Calculated properties

Crystal, Space group, Case, Method, Remark, Result
gas-phase dissociative electron attachment e⁻ + In(OH)(Me-amd)2 → In(Me-amd)2⁻ + OH, -, "Me-amd: N,N'-dimethylacetamidinato", r2SCAN-D4//ωB97X-D3(BJ), not checked against measurements, thermochemical onset at 0 K 2.43 eV
cubic yttrium oxide, #206, "aluminum-hydrogen pair (Al(Y)–H(i)), charge +2, spin 1/2, on the Y site with 6 O at a mean 2.28 Å, about C1 symmetry, nucleus: H with 1 O at 0.98 Å and 2 Y at 2.74 Å, part of the defect, 3.6 Å from the atom with the most spin", HSE06, -, ¹H Fermi contact coupling -0.33 MHz; axial component b of the ¹H hyperfine tensor (with A∥ = a + 2b) 1.54 MHz; spin density integrated over the atom's Voronoi cell 0.000 electrons
wurtzite aluminum nitride, #186, "substitutional silver impurity at the aluminum site, charge 0, spin 1, about C1 symmetry, nucleus: N with 3 Al at 1.88 Å and 1 Ag at 2.17 Å, 3.42 Å from the atom with the most spin", r2SCAN on HSE06 geometries, -, quadrupolar coupling constant CQ for nitrogen-14 3.50 MHz; spin density integrated over the atom's Voronoi cell 0.401 electrons
sinoite (disilicon dinitride oxide), -, "nitrogen-vacancy pair (N(O)–Va(O)), most stable configuration of each charge state", HSE06, its two charges lie on unlike sites or axes; not checked against measurements, "(+/0) donor level above the valence band 1.90 eV; ∂(ε(+1/0) − E_VBM)/∂P -89 meV/GPa; shift per unit pressure of the (+1/0) trap depth measured from the conduction band edge, EC − ET 147 meV/GPa"
monoclinic HfO2, P21/c, "Al on Hf's site next to Ca on Hf's site, charge -3", r2SCAN, such values missed their lab check, "initial-state O 1s core-level binding-energy shift relative to the perfect crystal (single atom 3.2 Å from the defect center, lower value of the 2 inequivalent sites at that distance) -1.07 eV; initial-state ΔEB(O 1s) w.r.t. perfect crystal (one atom at r = 3.2 Å from defect center, higher-valued of 2 site types at this r) -0.84 eV; initial-state O 1s core-level binding energy shift relative to the pristine crystal for an atom 3.4 Å from the defect center -1.46 eV; initial-state O 1s core-level binding energy shift relative to the pristine crystal for an atom 3.5 Å from the defect center -0.76 eV; initial-state O 1s core-level binding-energy shift relative to the perfect crystal (single atom 3.9 Å from the defect center, lower value of the 2 inequivalent sites at that distance) -0.91 eV; initial-state ΔEB(O 1s) w.r.t. perfect crystal (one atom at r = 3.9 Å from defect center, higher-valued of 2 site types at this r) -0.56 eV"
dissociation of adsorbed HCl into adsorbed Cl and H on Si-terminated PtSi(011) (lattice axes ordered b < a < c) precovered with 10.1 F per nm², -, in-plane cell area 1.58 nm², optB88-vdW//rev-vdW-DF2, "the same calculation in rev-vdW-DF2 missed its lab check on clean surfaces' barriers; the surface itself rearranges; the layer rearranges into a lower form than its reference; an adsorbed state may be short-lived; the layer has a lower arrangement that the search missed; the barrier may be far too high, as the path may not begin at the reactant's lowest pose; counts from the reactant's rearranged layer; the top may be too high, as its layer is in a higher form than the reactant's; may include a further rebuilding of the surface; the saddle is mainly another motion than the bond's breaking", "ETS − EIS, with the adsorbed reactant as initial state 0.54 eV"
the gas-phase protolysis Ni(CH2CHCH2)Cp + CH3SH → Ni(CH2CHCH2)(CH3S) + CpH, -, -, CCSD(T)//ωB97X-D3(BJ), the same calculation in ωB97M-V missed its lab check on transition metals' reaction enthalpies; a large T1 diagnostic, enthalpy change of the reaction at 298 K 99.2 kJ mol⁻¹
zinc-blende SiGe, F-43m, "interstitial W, an ordered alloy, charge +1, spin 1/2, about C3v symmetry, nucleus: Si with 4 Ge at 2.40 to 2.51 Å and 1 W at 2.44 Å, 2.44 Å from the atom with the most spin, mean of 3 alike", r2SCAN on HSE06 geometries, sensitive to the k-mesh; the isotropic part lacks core polarization, ²⁹Si Fermi contact term 2.59 MHz; ²⁹Si anisotropic HFCC A_aniso (A∥ = A_iso + 2A_aniso) -0.94 MHz
non-crystalline In-Ga oxide of metal composition In:Ga = 3:1, -, "In atom (bonded to 5 O; 2.57 Å from the defect) at interstitial H (charge -1; as a hydroxyl; nearest metals In at 2.6 Å, In at 2.6 Å, In at 3.0 Å, In at 3.0 Å and Ga at 3.2 Å)", LAK on r2SCAN geometries, "such values missed their lab check, which had only other elements; a learned potential made the glass; it may ionize in a larger cell; metals trap two of the electrons, and in HSE06 such forms are almost never as stable as charge +1; includes a lasting rearrangement of the glass", nuclear quadrupole interaction constant C_Q(¹¹⁵In) -210 MHz
zirconium disilicide, #63, rearranged defect that replaces one Zr with B, RPBE + defect scattering theory, "not checked against measurements; less reliable, as a host atom has left its site", direction-averaged residual resistivity per atomic percent in the dilute limit 34.9 μΩ cm per at.%
H2O* dissociation to OH* + H* on I/Mo(110) with 6.2 I atoms/nm², -, in-plane cell area 1.12 nm², optB88-vdW//rev-vdW-DF2, not checked against measurements, ΔE_rxn (species adsorbed separately) -1.12 eV
"dried non-crystalline SiO2 with strained, surface-exposed Si and free OH at an areal density of 1.4 nm⁻²", -, "N atom (in C2H8NSi; bonded to 2 C and Si) of reacted SiH3(NMe2) (split into C2H8NSi (on O) and H (on Si)), at a coverage of 0.69/nm²", HSE06 ΔSCF on r2SCAN+rVV10 geometries, "its lab check passed, but had no case like this; one small patch, and a learned potential made the glass; the surface is metastable, as it has a lower form; other products may be lower", binding energy Eb of the nitrogen 1s level with respect to the vacuum level of the surface without adsorbates (calibrated to one measured line) 404.35 eV
BeSe, F-43m, "cleavage on the (111) plane, cut between atomic planes 2.24 Å apart, with Be outermost on one side and Se on the other", r2SCAN, -, cleavage stress σ at an opening of 0.15 Å (unrelaxed) 10.1 GPa; cleavage stress σ at an opening of 0.3 Å (unrelaxed) 15.4 GPa; cleavage stress σ at an opening of 0.45 Å (unrelaxed) 17.9 GPa; cleavage stress σ at an opening of 0.6 Å (unrelaxed) 18.7 GPa; cleavage stress σ at an opening of 0.65 Å (unrelaxed) 18.8 GPa; cleavage stress σ at an opening of 0.8 Å (unrelaxed) 18.5 GPa
H-decorated O vacancy near the Al2O3 interface on the As-terminated In0.5Ga0.5As(001) surface, -, "located 1.0 Å into the amorphous Al2O3 film from interface 1, the upper As-terminated (001) In0.5Ga0.5As surface", HISS, one site in one model; one charge is only metastable; the glass itself may hold the carrier; the same calculation in HSE06 missed its lab check, defect transition level (+1/0) above EV of In0.5Ga0.5As 1.07 eV
RhF6 + CH3OH → Rh(CH3O)F5 + HF (gas-phase protonolysis), -, -, ωB97X-D3(BJ), spin-contaminated; a ground state's spin is unsure, ΔS of reaction at 1 bar and 298 K 6.0 J/(mol K); ZPE contribution to the enthalpy of reaction -13.7 kJ mol⁻¹
SiO2 on InGaZnO4 (both amorphous), -, "O vacancy with added H and F (charge +2; 2.9 Å into the amorphous InGaZnO4 from the interface; nearest its centre are Zn at 0.9 Å, F at 1.5 Å and O at 1.7 Å) in a stack", PBEsol on HSE06 geometries, atoms' shifts narrowly missed their lab check; one small model of the interface; includes a wider rearrangement of the stack, "change in O 1s binding energy on introducing the defect (initial-state model, single atom, lower in value of 2 kinds of site 3.8 Å from the defect centre) 0.34 eV; defect-induced O 1s core-level binding energy shift (initial-state approximation, single atom at 3.8 Å from the defect centre, higher-valued of 2 groups there) 0.74 eV; initial-state shift in the 1s binding energy of one oxygen atom caused by the defect centered 3.9 Å away 0.90 eV; initial-state shift in the 1s binding energy of one oxygen atom caused by the defect centered 4.2 Å away 0.57 eV; initial-state shift in the 3d binding energy of one indium atom caused by the defect centered 4.3 Å away 0.49 eV; initial-state shift in the 1s binding energy of one oxygen atom caused by the defect centered 4.5 Å away 0.56 eV"
O vacancy close to the GaAs(110)/HfO2 interface, -, "interface 1 (HfO2 on the upper (110) face of GaAs), 0.0 Å into GaAs, bonded to 1 Ga + 1 Hf", HSE06, one site in one model, net spin magnetic moment in charge state -2 0.00 μ_B; smallest Ga-Hf spacing across the vacancy for defect charge -2 2.88 Å
cyclo[CH(SiCl2)CHCHCHCH]* → cyclo[CH(SiCl)CHCHCHCH]* + Cl* on the Mo/Si-terminated tetragonal MoSi2(110) surface, -, -, rev-vdW-DF2, not checked against measurements, ΔE_rxn (species adsorbed separately) -0.02 eV
trinickel silicide, #221, "vacancy-assisted ruthenium migration, substitutional on the Ni site, paired with V_Ni", r2SCAN, -, net Bader charge of the Ru atom in the transition state -0.55 e; magnetic moment of Ru at the transition state 0.08 μ_B; saddle-point relaxation volume 4.0 Å3; minimum Ru-Si distance at the transition state 2.44 Å; minimum Ru-Ni distance at the transition state 2.49 Å
tetragonal rutile tin dioxide, -, "substitutional sulfur impurity at the oxygen site, charge +1, spin 1/2, about C2v symmetry, nucleus: O with 3 Sn at 2.06 to 2.08 Å, 2.98 Å from the atom with the most spin, mean of 4 alike", HSE06, this charge is never the stable one, principal component of A(¹⁷O) with the smallest absolute value -0.55 MHz; ¹⁷O HFC principal value Aii (second largest in magnitude) -0.84 MHz; principal component of A(¹⁷O) with the largest absolute value -16.6 MHz; core contribution to the ¹⁷O Fermi contact term 4.15 MHz
non-crystalline In-Ga oxide of metal composition In:Ga = 2:1, -, "In atom (bonded to 6 O; 3.72 Å from the defect) at an O vacancy (charge +2; the missing O was bonded to 2 In and 1 Ga; nearest metals Ga at 1.9 Å, In at 2.5 Å, In at 2.8 Å, In at 3.2 Å and In at 3.6 Å)", r2SCAN, "not checked against measurements; a learned potential made the glass; includes a lasting rearrangement of the glass; without the cell's charged background, about 0.2 eV higher per unit of positive charge; with the core hole its sign may differ", "In 1s binding energy shift in the initial-state approximation, relative to the In mean in the pristine film -0.26 eV; initial-state chemical shift of the In 1s XPS binding energy from the same atom's defect-free value -0.16 eV"
In at the Ru(0001)/β-Si3N4(0001) coincidence interface, -, "one solute per 1.58 nm² of interface, lattice-matched at 25:3 surface cells with a 30° twist, mismatch strain of 2.6% and 2.6% taken up by Si3N4", PBEsol, "the same calculation in r2SCAN missed its lab check; an idealized interface, with no sites tried inside the Si3N4; the fracture surfaces are metastable; includes a transfer of charge that parted faces wouldn't have", "change in ideal work of separation per segregant atom, Rice-Wang thermodynamic model, segregant on the Si3N4 fracture surface (negative if embrittling) 0.28 eV"
reaction Rh(C2H4)2(Cp)* → Rh(cyclo[CCHCHCHCH])(C2H4)2* + H* on Rh(100), -, -, harmonic transition-state theory on RPBE//rev-vdW-DF2, "the barrier may be far too high, as the path may not begin at the reactant's lowest pose", log10 of the reactive uptake coefficient per gas-surface collision at T = 300 °C -2.7
GeSe glass, -, "reaction Ge-Ge + H2O → Ge-OH + H-Ge of one molecule with one Ge-Ge bond, at one 2.56 Å bond picked as typical, with the attacked Ge bonded to 1 Se and 2 Ge, and the leaving Ge to 1 Se and 3 Ge at angles of 98°, 128° and 132° to the bond, before the molecule comes", r2SCAN+rVV10, a learned potential made the glass, partial charge of the attacked germanium from Bader analysis 0.38 e; atoms-in-molecules (AIM) net charge of the leaving germanium 0.30 e
Cp adsorbed on Si/Ti-terminated Ti5Si3(0001), -, -, optB88-vdW//rev-vdW-DF2, the same calculation in rev-vdW-DF2 missed its lab check; the program warned about an electronic state, ΔEf [CH4(g)/H2(g) reference] 3.77 eV
gas-phase dissociation MoO2H(iPr-amd)⁺ (rearranged) → Mo(O)H(iPr-amd) + O⁺, -, "iPr-amd: N,N'-diisopropylacetamidinato", ωB97M-V//ωB97X-D3(BJ), not checked against measurements; a ground state's spin is unsure, ΔE of dissociation at 0 K 13.71 eV
diamond (carbon), -, "tin-hydrogen pair (Sn(C)–H(i)), most stable configuration of each charge state", DD-r2SCAN, -, "lowest principal elastic dipole moment at charge +1 and EF = Ev (positive sign: defect expands the lattice) 43.9 eV; elastic dipole P_mid (intermediate eigenvalue, positive for outward expansion of the crystal), charge +1, EF = VBM 61.3 eV; maximum eigenvalue of the elastic dipole tensor Pij for q = +1 and EF = E_VBM (positive = expansive) 61.3 eV"
HfZrO4, Cmmm, "interstitial Co, with the pure elements as reservoirs", HSE06, a lower state may be missing; a hybrid suits this metal reservoir poorly; not checked against measurements, "E_f(q = -1, EF = E_VBM) 8.21 eV"
Hf(CH3O)(MeCp)2(CH3) adsorbed on Si-terminated HfSi(210) (axes b < c < a), -, -, r2SCAN+rVV10//rev-vdW-DF2, the same calculation in rev-vdW-DF2 missed its lab check, "adsorption energy E_ads (negative = bound) -2.08 eV; formation energy ΔEf with respect to solid hafnium and gaseous CH4, H2O and H2 10.71 eV"
"the first intermediate in the aqueous cleavage of the Ge-Ge bond of Ge(OH)-Ge at a corner of a ten-atom cage cut from germanium and capped with H, as on a (111) face (a cluster model of germanium) by water", -, "3 further explicit waters, in pure water, associative path; at this point: adduct", B3LYP-D4/C-PCM, -, Ge-Ge bond distance (bond to the leaving group) 2.458 Å
β-Si3N4(0001) with 6.0 NH2 and 6.0 NH per nm², -, "band of the wag of NH2 bonded to N (one mode per cell) at the reacting site after the step N-MoF5* + N2H4 → N-MoF4(NHNH2)* + HF (earlier: MoF6 binds at N-H and loses F as HF; one surface proton had also moved), 1.5 nm² cell", rev-vdW-DF2, such values missed their lab check in r2SCAN+rVV10; the product may have lower forms, harmonic frequency 839 cm^-1
hafnon (hafnium silicate), -, "substitutional copper impurity at the hafnium site, total magnetic moment 2 μB for q = -1 and 1 μB for q = -2", HISS, -, "generalized coordinate change ΔQ, charge states -1/-2 3.64 amu^½ Å; maximum displacement of any atom between the q = -1 and q = -2 geometries 0.37 Å"